PET-OMat-S (machine-learned potential) gives neutral W on the Pt site (W_Pt) (site 2 of 2) in WPt3 in Pmmn (W-rich limit, 32-atom supercell) a formation energy of 0.15 eV. rev-vdW-DF2 gives a sheet of Nb2CSe2 in R-3m (3 layers) a computed band gap of 0.00 eV.